Sr2Ir2AlSi (P4mm), -4.5% biaxial strain in the (001) plane, other dimensions held; HSE12; lowest Γ-point phonon frequency excluding acoustic modes (imaginary reported as negative): 111.6 cm^-1
Cu2ScInO2Te2 (P4mm, no. 99); r²SCAN; lowest Γ-point phonon frequency excluding acoustic modes (imaginary reported as negative): 12.87 cm^-1
Ga4C2SSe (I-4); PBEsol; lowest Γ-point phonon frequency excluding acoustic modes (imaginary reported as negative): 102.8 cm^-1; average high-frequency dielectric constant: 8.544; isotropically averaged refractive index n(λ → ∞): 2.923
ordered InSe0.5S0.5 (R3m, no. 160); PBEsol+D3; lowest Γ-point phonon frequency excluding acoustic modes (imaginary reported as negative): 44.36 cm^-1
ZrS2 (R-3m, no. 166); r2SCAN+D3(BJ); lowest Γ-point phonon frequency excluding acoustic modes (imaginary reported as negative): 20.91 cm^-1
CIN (R3m, no. 160), pressurized to 3 GPa; HSE06+D3; lowest Γ-point phonon frequency excluding acoustic modes (imaginary reported as negative): 171.6 cm^-1
ZnMo4C2P (P-6m2, no. 187); PBEsol; lowest Γ-point phonon frequency excluding acoustic modes (imaginary reported as negative): 88.10 cm^-1; ab-plane electron-phonon resistivity at 300 K: 27.38 μΩ-cm; phonon-limited resistivity along the c axis at 300 K: 192.0 μΩ-cm; electron-phonon coupling parameter: 0.737; electronic mean free path ℓ at 300 K: 3.203 nm
In2CaO4 (P21/m, no. 11); PBEsol; lowest Γ-point phonon frequency excluding acoustic modes (imaginary reported as negative): 88.40 cm^-1; average high-frequency dielectric constant: 4.195; isotropically averaged refractive index n(λ → ∞): 2.048